Simulation summary

- amorphous InGaZnO4 with 6.9 OH per nm², surface O atom (bonded to H and 2 Zn; accepting an H bond from O; 1.8 Å below the surface's top heavy atom; one of 2 alike): PBEsol ΔSCF on r2SCAN+rVV10 geometries (remark: its lab check passed, but had no case like this; one small patch, and a learned potential made the glass; the surface is metastable, as it has a lower form) vacuum-referenced O 1s core-level binding energy calibrated against one experimental peak 536.49 eV, O 1s chemical shift referenced to the substrate's own O 1s line 1.84 eV
- breakdown of Al(CH3)2 already adsorbed on molybdenum (110) into Al(CH3)* and CH3*: r2SCAN+rVV10//rev-vdW-DF2 (remark: this method puts whole depositions too far uphill) reaction energy with each species adsorbed separately -0.75 eV
- two-atom system of uncharged Xe and Ir in free space, lowest electronic state found, relative to the separated-atom limit: scalar-relativistic LDA (remark: not checked against measurements; lacks spin-orbit coupling, which matters here) interatomic potential energy U(r) at r = 2 Å 1.771 eV, interatomic potential energy U(r) at r = 2.2 Å -0.434 eV, interatomic potential energy U(r) at r = 2.4 Å -0.919 eV, interatomic potential energy U(r) at r = 2.6 Å -0.725 eV, interatomic potential energy U(r) at r = 2.8 Å -0.547 eV
- OH-terminated α-cristobalite SiO2(101) bearing 4.9 single Si–OH groups per square nanometer, N atom (in C7H12NOZr; bonded to 2 C and Zr) of the adsorbed product of the step O-Zr(C5H5)(NMe2)2* + H2O → O-Zr(C5H5)(NMe2)(OH)* + HNMe2 (earlier: ZrCp(NMe2)3 binds at O-H and loses NMe2 as HNMe2), surface coverage 0.61 nm⁻²: HSE06 ΔSCF on r2SCAN+rVV10 geometries (remark: not checked against measurements; the product may have lower forms) ΔEB(N 1s) vs. gas-phase CpZr[N(CH3)2]3 (N bonded to 2 C and Zr) 0.53 eV
- amorphous HfO2 with 6.7 OH/nm², reaction Hf(NMe2)4 → HfC8H24N4(H)* (in which the surface's O-H bond parts, with what it took from the surface in brackets; Hf(NMe2)4 = tetrakis(dimethylamido)hafnium) at a full inhibitor layer of butylamine (bound by BuNH2 + OH* → C4H10N* + H2O; 4.2 per nm²), less one molecule per cell,, in-plane cell area 1.19 nm², pressure of the gas 10 Pa: transition-state theory on ωB97M-V//r2SCAN+rVV10 (remark: not checked against measurements; from a constrained structure, not a true saddle; one patch of a glass that a learned potential made; the product can fall back, so it assumes a further step that takes 1 s; the top may be a constrained point on the way into the layer; with estimated vibrations) log10 of the net turnover frequency in s⁻¹ at 150 °C, neglecting competing reactions -8.7, log10 of the net turnover frequency in s⁻¹ at 250 °C, neglecting competing reactions -11.1, log10 of the net turnover frequency in s⁻¹ at 350 °C, neglecting competing reactions -12.6
- pyridine adsorbed on β-Si3N4(0001) with 6.0 NH2 and 6.0 NH per nm², associative (non-dissociative) adsorption at 0.67 nm⁻²: ωB97M-V//r2SCAN+rVV10 (remark: not checked against measurements) adsorption energy (negative if bound) -0.46 eV
- an O vacancy with added N near the interface of amorphous Al2O3 on amorphous InGaZnO4, 2.0 Å into the amorphous Al2O3 from interface 2: r2SCAN (remark: one site in one model; not checked against measurements) energy gain on capture of a free N atom (positive if bound) without change of the charge state 0 5.68 eV
- single iridium adatom on copper (110) subjected to 3% in-plane biaxial compression: r2SCAN+rVV10 adatom–Cu bond length (shortest) at the lowest-barrier diffusion transition state 2.40 angstrom, adatom height at the transition state of the easiest hop, relative to the clean surface's outermost atom 0.99 angstrom, Bader charge at the saddle point of the lowest-barrier hop -0.59 e, magnitude of the Hirshfeld atomic spin population N↑ − N↓ of the adatom at the easiest hop's saddle point 0.00 μ_B